First-principles data

r2SCAN ΔSCF on r2SCAN+rVV10 geometries gives a surface Zr atom (bonded to 6 O, and to O of the adsorbate; 1.1 Å below the adsorbate-free surface's top heavy atom) beside reacted acetylacetone (enol) (split into C5H7O2 (on Zr) and H (on O)) on clean monoclinic ZrO2(001) surface (at a coverage of 0.93/nm²) (remark: its lab check passed, but had no case like this; the surface is metastable, as it has a lower form; other products may be lower; less sure for a transition metal in a compound) a Zr 3d5/2 chemical shift referenced to the substrate's own Zr 3d5/2 line of -0.05 eV, an initial-state contribution to the Zr 3d5/2 core-level shift relative to the substrate peak of -0.14 eV and a final-state relaxation term in BE(Zr 3d5/2) − BE(substrate Zr 3d5/2) of 0.09 eV.
HSE06 predicts that a vacancy on the Si site near the interface of the HfO2/SiO2 layers on Si(110) (0.6 Å into the Si from interface 4, the lower (110) face of Si against SiO2, at a site bonded to 1 O + 3 Si) (remark: one site in one model) has a net spin moment of the cell at charge +1 of 1 μ_B, a minimum cross-vacancy O-Si distance, q = +1 of 1.66 Å and a maximum Hirshfeld spin moment on a single atom (Si), charge state +1 of 0.54 μ_B.
RPBE on rescaled r2SCAN geometries predicts that B migration by the interstitial mechanism in Ta (Im-3m) (remark: the same calculation in r2SCAN missed its lab check on diffusivities) has a migration energy for three-dimensional diffusion excluding zero-point energy of 1.00 eV and a ZPE-corrected 3D migration barrier (ZPE from r2SCAN) of 0.96 eV.
HSE06 predicts that the W_Hf–Al_Hf complex in ordered Hf0.5Zr0.5O2 (Pc) (polar orthorhombic phase, Hf and Zr in alternate (001) planes, charge 0, spin 1/2, about C1 symmetry, nucleus: Zr with 7 O at 2.06 to 2.27 Å, 3.39 Å from the atom with the most spin) (remark: hardly checked against measurements for such a metal; the isotropic part is numerically unsure by about 3 MHz; the isotropic part lacks core polarization) has a ⁹¹Zr principal hyperfine coupling constant of smallest magnitude of -6.94 MHz, an A(⁹¹Zr) principal value (middle in magnitude) of -7.81 MHz and a ⁹¹Zr principal hyperfine coupling constant of largest magnitude of -9.62 MHz.
r2SCAN+rVV10 gives a loss peak (mostly the O-H stretch of weakly hydrogen-bonded OH bonded to B) in the infrared difference spectrum (after less before, reacting groups only, field normal to the surface, 20 cm-1 line width) of the step B-O-H* + HfCl4 → B-O-HfCl3* + HCl (earlier: BCl3 binds at O-H and loses Cl as HCl, then H2O replaces the grafted group's Cl with OH, releasing HCl (twice)) on (101) surface of α-cristobalite SiO2 with 4.9 Q³ silanols/nm² (1.6 nm² surface cell) (remark: such values missed their lab check in r2SCAN+rVV10; the product may have lower forms) a harmonic wavenumber of 3730 cm⁻¹.
RPBE//rev-vdW-DF2 predicts that the surface reaction cyclo[CH2CH2CH2CH2CH2](ads) → cyclo[CH2CH2CH2CH2CH](ads) + H(ads) on RuAl(110) with mixed Al/Ru termination (remark: the reactant is unbound in this method, so this means little) has an activation energy from the adsorbed reactant of 0.90 eV.
DD-r2SCAN predicts that the V_O–V_O complex in monoclinic HfO2 (P2_1/c) (O sites with 4 Hf ligands, mean bond length 2.20 Å, and 3 Hf ligands, mean bond length 2.08 Å, net spin moment 0 μB when the charge is +2 and 1 μB when it is +1, metastable geometry at charge +2) (remark: the pair isn't bound at some charges; such barriers missed their lab check, and real ones can be far lower) has a height of the crossing point above the initial-state minimum in the configuration coordinate diagram, electron capture at q = +2 of 0.93 eV and a nonradiative electron capture barrier in the Marcus approximation, charge state +2 before capture of 0.83 eV.
r2SCAN on r2SCAN+rVV10 geometries predicts that the reaction Ga-O + HF → Ga-F + H-O of one molecule with one Ga-O bond in amorphous Ga2O3 (at one 1.84 Å bond picked for a low transition state, with the attacked Ga bonded to 4 O, and the leaving O to 3 Ga at angles of 94° and 118° to the bond) (remark: barely checked against measurements; a learned potential made the glass; probably about 0.2 eV too low, to judge by coupled cluster on molecules; the search is unsure in glasses with a metal; the attacked bond doesn't fully break) has a transition state energy ETS (referenced to the free gas and pristine glass) of -0.19 eV and an ETS − E(lowest state of the molecule beside the bond) of 0.12 eV.
r2SCAN gives an In atom (bonded to 5 O; 3.89 Å from the defect) at an O vacancy holding two H (charge 0; as two H on metals; the missing O was bonded to 1 In, 2 Ga and 1 Zn; nearest metals Ga at 1.7 Å, Zn at 1.8 Å, In at 2.2 Å, Ga at 3.1 Å and In at 3.7 Å) in amorphous In-Ga-Zn oxide (In:Ga:Zn = 2:1:1) (remark: such values missed their lab check, which had only other elements; a learned potential made the glass) a quadrupole coupling constant C_Q of ¹¹⁵In of -192 MHz and an EFG asymmetry parameter η of 0.37.
r2SCAN-D4//ωB97X-D3(BJ) gives the pre-reactive complex for gas-phase ligand exchange between WH(O)Cl3 and BH3 to form WH2(O)Cl2 and BH2Cl (calculated as a singlet) (remark: not checked against measurements) a ΔH(298 K) relative to separated reactants of -94.7 kJ/mol.
PBEsol on r2SCAN geometries gives V at an Ta site in a-Ta2N (mean of the per-site values) (remark: not checked against measurements; a learned potential made the glass) a substitutional defect formation energy (bulk V and bulk Ta reservoirs) of -0.14 eV.
rev-vdW-DF2 gives the AlN(10-10)-supported Nb_4 cluster (bare support) (minimum-energy configuration found, non-reacted with the surface) (remark: the same calculation in r2SCAN+rVV10 missed its lab check; the program warned about an electronic state; the flat form isn't level) an average binding energy per atom of the supported cluster, free-atom reference (positive = bound) of 5.61 eV.
harmonic transition-state theory on RPBE//rev-vdW-DF2 predicts that the cleavage of Si2H6* into SiH3SiH2* and H* on the (111) face of Ni/Si-terminated NiSi predosed with 1.9 Me-amd per square nanometre (1.54 nm² cell, Me-amd: N,N'-dimethylacetamidinate) (remark: an adsorbed state may be short-lived; the layer rearranges into a higher form than its reference, and a lower one may exist; the search may have missed a lower arrangement of the layer; getting through the layer probably has a higher barrier; the reactant is unbound in this method, so this means little) has a log10 of the forward rate coefficient in s⁻¹ at 200 °C of 9.3, a log10 of the forward rate coefficient in s⁻¹ at 300 °C of 9.7 and a log10 of the forward rate coefficient in s⁻¹ at 400 °C of 9.9.
rev-vdW-DF2 gives the reaction Ni(CH2CHCH2)(Cp)* → Ni(CH2CHCH)(Cp)* + H* on Ni-terminated δ-Ni2Si(100) (axes b < a < c) precovered with 7.6 H per nm² (supercell area of 1.05 nm²) (remark: this method missed its lab check on clean surfaces' barriers; the barrier may be too high, as the path starts above the reactants' lowest state; the layer rearranges into a higher form than its reference, and a lower one may exist; it binds differently on the clean surface) a change in transition-state energy from the clean surface, with both energies relative to the gas of 1.89 eV.
TASK gives interstitial oxygen near the interface between amorphous Al2O3 and the underlying amorphous SiO2 (5.6 Å into amorphous SiO2 from interface 1, bonded to 1 O + 1 Si at charge +1 and to 2 Si at charge -2) (remark: one site in one model; one charge is only metastable; not converged with the cell's size; the same calculation in HSE06 missed its lab check) a defect level (+1/0) above EV of a-Al2O3 of -0.56 eV.
HSE06 ΔSCF on r2SCAN+rVV10 geometries predicts that an In atom (bonded to 3 C, and to O of the surface) of intact adsorbed (3-dimethylaminopropyl)dimethylindium on a-InGaZnO4 (6.9 OH/nm²) (at a coverage of 0.86/nm²) (remark: its lab check passed, but had no case like this; one small patch, and a learned potential made the glass; the surface is metastable, as it has a lower form; partly dissociated, with a bond stretched by over 18%; a bond of the surface opens) has an In 3d5/2 chemical shift referenced to the substrate's own In 3d5/2 line of -0.48 eV.